First-principles data

- Co₆WTi in P4/mmm, #123, +0.75% biaxial strain in the (001) plane: GGA-PBE lattice parameter a 5.095 angstrom, length of lattice vector c 3.562 angstrom, calculated density 10.51 g/cm^3, average distance from each atom to its closest neighbor 2.529 angstrom, minimum first-shell distance around Ti 2.541 angstrom, maximum distance from Ti to its first-shell neighbors 2.548 angstrom
- SnGeSi4 in Imm2, +1.5% biaxial strain in the (001) plane: GGA-PBEsol computed energy gap 0.16 eV
- ReSSe in P6₃mc, #186: PBE+D3(BJ) formation energy -0.27 eV atom⁻¹
- ZrVN2 in Pmmm, +3.38% shear strain between [001] and [010]: SevenNet-0 (machine-learned potential) ΔE vs. the undeformed cell 1.712 meV atom⁻¹, τ_shear 1.519 GPa
- w-boron nitride in P6₃mc, #186, +2.4% uniaxial strain along [1-100]: GGA-PBEsol CBM effective mass 0.42 m0
- SnSi4C5 in I-4: GGA-PBEsol reciprocal of the direction-averaged inverse hole effective mass 0.475 m0
- BSb (boron antimonide), sheet: LDA (VWN) computed lowest direct bandgap 0.347 eV
- ScGe2SbTe5 in P3m1, +3% biaxial strain in the (0001) plane: rev-vdW-DF2 lattice strain Δd/d0 of the (0001) planes -2.424 %
- Pb2ZrTiO6 in I4mm, +2% uniaxial strain along [100]: GLLB-SC computed energy gap 4.04 eV
- ordered Ga₀.₆₂₅Al₀.₃₇₅Se₀.₇₅S₀.₂₅ in P3m1, #156, +1% biaxial strain in the (0001) plane: PBE+D3(BJ) computed lowest direct bandgap 0.833 eV
- ordered W₀.₅Mo₀.₅Se₀.₅Te₁.₅ in P3m1, #156, -1.2% biaxial strain in the (0001) plane: PBE0@PBE computed lowest direct bandgap 2.040 eV
- ZnBa₂S₃ in Pnma, #62, -1% biaxial strain in the (001) plane: GGA-PBE maximum distance from Zn to its first-shell neighbors 2.469 angstrom, lattice strain Δd/d0 of the (001) planes 0.764 %